{"formula": "product complex (PC) for the ligand exchange MoO₂Br₂(g) + Al(CH₃)₃(g) → MoO₂(CH₃)Br(g) + Al(CH₃)₂Br(g)", "case": "singlet state", "xc": "PBE0-D3(BJ)//ωB97X-D3(BJ)", "remark": "not checked against measurements", "enthalpy at 298 K relative to the separated reactants [kJ/mol]": -140.2}
{"formula": "reactant complex of the gas-phase abstraction Cu(acac)2 + OH → Cu(CH3C(O)CHC(CH2)O)(acac) + H2O", "case": "triplet; acac: acetylacetonate", "xc": "PW6B95-D3(BJ)//ωB97X-D3(BJ)", "remark": "not checked against measurements", "enthalpy at 298 K relative to the separated reactants [kJ/mol]": -56.0}
{"formula": "the reactant complex of the gas-phase ligand exchange MoBr4 + AlH(CH3)2 → MoHBr3 + Al(CH3)2Br", "case": "triplet", "xc": "PBE0-D3(BJ)//ωB97X-D3(BJ)", "remark": "not checked against measurements", "enthalpy at 298 K relative to the separated reactants [kJ/mol]": -45.0}
{"formula": "reactant complex of the gas-phase reaction Hf(CH3O)(MeCp)2(CH3) + Si(OH)(NH2)3 → Hf(OSi(NH2)3)(MeCp)2(CH3) + CH3OH", "case": "singlet; second reactant: a molecular model of a silanol on nitride; surface modeled: silicon nitride", "xc": "ωB97M-V//ωB97X-D3(BJ)", "remark": "not checked against measurements", "enthalpy at 298 K relative to the separated reactants [kJ/mol]": -40.4}
{"formula": "product complex of the gas-phase protolysis Ru(EtCp)(dmpd) + HCl → Ru(EtCp)Cl + Hdmpd", "case": "singlet; Hdmpd: 2,4-dimethyl-1,3-pentadiene, dmpd: 2,4-dimethylpentadienyl", "xc": "ωB97M-V//ωB97X-D3(BJ)", "remark": "not checked against measurements", "enthalpy at 298 K relative to the separated reactants [kJ/mol]": -63.1}
{"formula": "reactant complex of the gas-phase reaction Al(CH3CH(CH3)O)(CH3)2 + cyclo[OSiH2OSiH2OSiH2OSiH2] → Al(OSiH2OSiH2OSiH2OSiH2CH3)(CH3CH(CH3)O)(CH3)", "case": "singlet; second reactant: a molecular model of a siloxane ring of four Si; surface modeled: silica", "xc": "r2SCAN-D4//ωB97X-D3(BJ)", "remark": "not checked against measurements", "enthalpy at 298 K relative to the separated reactants [kJ/mol]": -95.4}
{"formula": "the reactant complex of the gas-phase protolysis BCl3 + H2O2 → BCl2OOH + HCl", "case": "singlet", "xc": "ωB97M-V//ωB97X-D3(BJ)", "remark": "not checked against measurements", "enthalpy at 298 K relative to the separated reactants [kJ/mol]": -30.6}
{"formula": "association complex formed by Rh(CH₂CHCH₂)₃ and Al(C₂H₅)₃ in the gas phase before they exchange ligands to yield Rh(CH₂CHCH₂)₂(C₂H₅) and Al(CH₂CHCH₂)(C₂H₅)₂", "case": "singlet state", "xc": "r2SCAN-D4//ωB97X-D3(BJ)", "remark": "not checked against measurements", "enthalpy at 298 K relative to the separated reactants [kJ/mol]": -23.5}
{"formula": "reactant complex of the gas-phase abstraction Rh(Me-amd)(CO)2 + OH → Rh(CH3NC(CH3)NCH2)(CO)2 + H2O", "case": "doublet; Me-amd: N,N'-dimethylacetamidinate", "xc": "PW6B95-D3(BJ)//ωB97X-D3(BJ)", "remark": "not checked against measurements", "enthalpy at 298 K relative to the separated reactants [kJ/mol]": -106.2}
{"formula": "prereaction complex for gas-phase formation of Al(NH₂NH)Cl₂ and HCl from AlCl₃ and N₂H₄ by protonolysis", "case": "singlet state", "xc": "r2SCAN-D4//ωB97X-D3(BJ)", "remark": "not checked against measurements", "enthalpy at 298 K relative to the separated reactants [kJ/mol]": -168.1}
{"formula": "gas-phase adduct of TaCl₅ with SiH₃N(CH₃)₂ preceding ligand exchange to Ta(N(CH₃)₂)Cl₄ and SiH₃Cl", "case": "singlet state", "xc": "PBE0-D3(BJ)//ωB97X-D3(BJ)", "remark": "not checked against measurements", "enthalpy at 298 K relative to the separated reactants [kJ/mol]": -78.6}
{"formula": "the reactant complex of the gas-phase ligand exchange Rh(C2H4)2(acac) + BH3 → RhH(C2H4)2 + BH2OC(CH3)(CHC(CH3)(O))", "case": "singlet; acac: acetylacetonate", "xc": "PBE0-D3(BJ)//ωB97X-D3(BJ)", "remark": "not checked against measurements", "enthalpy at 298 K relative to the separated reactants [kJ/mol]": -78.1}
{"formula": "reactant complex of the gas-phase protolysis Rh(C2H4)2Cp + HCOOH → Rh(C2H4)2(HCOO) + CpH", "case": "singlet state", "xc": "PW6B95-D3(BJ)//ωB97X-D3(BJ)", "remark": "not checked against measurements", "enthalpy at 298 K relative to the separated reactants [kJ/mol]": -35.2}
{"formula": "product complex (PC) for the ligand exchange GaF₃(g) + TiCl₄(g) → GaClF₂(g) + TiCl₃F(g)", "case": "singlet state", "xc": "PBE0-D3(BJ)//ωB97X-D3(BJ)", "remark": "not checked against measurements", "enthalpy at 298 K relative to the separated reactants [kJ/mol]": -158.1}
{"formula": "the reactant complex of the gas-phase abstraction TiCpCl3 + H → TiCpCl2 + HCl", "case": "doublet", "xc": "PW6B95-D3(BJ)//ωB97X-D3(BJ)", "remark": "not checked against measurements", "enthalpy at 298 K relative to the separated reactants [kJ/mol]": 0.3}
{"formula": "intermediate of the gas-phase ligand exchange Ni(CH2CHCH2)Cp + Al(CH3)2Cl → NiCpCl + Al(CH2CHCH2)(CH3)2", "case": "singlet, both breaking and forming bonds present", "xc": "PBE0-D3(BJ)//ωB97X-D3(BJ)", "remark": "not checked against measurements; spin-contaminated", "enthalpy at 298 K relative to the separated reactants [kJ/mol]": -40.6}
{"formula": "entrance-channel complex of the gas-phase IrCl(CO)₂ + H₂O → IrH(OH)Cl(CO)₂ oxidative addition", "case": "singlet state", "xc": "PBE0-D3(BJ)//ωB97X-D3(BJ)", "remark": "not checked against measurements", "enthalpy at 298 K relative to the separated reactants [kJ/mol]": -103.4}
{"formula": "the reactant complex of the gas-phase reaction HfCpCl3 + HOSiH2OSiH2OH → Hf(OSiH2OSiH2OH)CpCl2 + HCl", "case": "singlet; second reactant: a molecular model of a pair of neighbouring silanols; surface modeled: silica", "xc": "PBE0-D3(BJ)//ωB97X-D3(BJ)", "remark": "not checked against measurements", "enthalpy at 298 K relative to the separated reactants [kJ/mol]": -82.5}
{"formula": "prereaction complex for gas-phase formation of Ti(CH₃O)Br₃ and HBr from TiBr₄ and CH₃OH by protonolysis", "case": "singlet state", "xc": "ωB97M-V//ωB97X-D3(BJ)", "remark": "not checked against measurements", "enthalpy at 298 K relative to the separated reactants [kJ/mol]": -46.7}
{"formula": "gas-phase adduct of TaBr₅ with SiH₃N(CH₃)₂ preceding ligand exchange to Ta(N(CH₃)₂)Br₄ and SiH₃Br", "case": "singlet state", "xc": "ωB97M-V//ωB97X-D3(BJ)", "remark": "not checked against measurements", "enthalpy at 298 K relative to the separated reactants [kJ/mol]": -77.4}
{"formula": "product complex (PC) for the ligand exchange RhF₆(g) + Al(CH₃)₃(g) → Rh(CH₃)F₅(g) + Al(CH₃)₂F(g)", "case": "S = 3/2", "xc": "PBE0-D3(BJ)//ωB97X-D3(BJ)", "remark": "not checked against measurements", "enthalpy at 298 K relative to the separated reactants [kJ/mol]": -630.9}
{"formula": "product complex of the gas-phase reaction CoCp2 + Si(OH)4 → Co(OSi(OH)3)Cp + CpH", "case": "doublet; second reactant: a molecular model of a silanol, in a model with no Si-H; surface modeled: silica", "xc": "PW6B95-D3(BJ)//ωB97X-D3(BJ)", "remark": "not checked against measurements", "enthalpy at 298 K relative to the separated reactants [kJ/mol]": 35.4}
{"formula": "reactant complex of the gas-phase oxidative addition IrCp(CO) + SiH2Cl2 → Ir(SiH2Cl)CpCl(CO)", "case": "triplet electronic state", "xc": "ωB97M-V//ωB97X-D3(BJ)", "remark": "not checked against measurements; strong spin-orbit coupling is left out", "enthalpy at 298 K relative to the separated reactants [kJ/mol]": -13.2}
{"formula": "reactant complex of the gas-phase protolysis IrCp(CO)2 + HCOOH → Ir(HCOO)(CO)2 + CpH", "case": "singlet state", "xc": "PBE0-D3(BJ)//ωB97X-D3(BJ)", "remark": "not checked against measurements", "enthalpy at 298 K relative to the separated reactants [kJ/mol]": -34.6}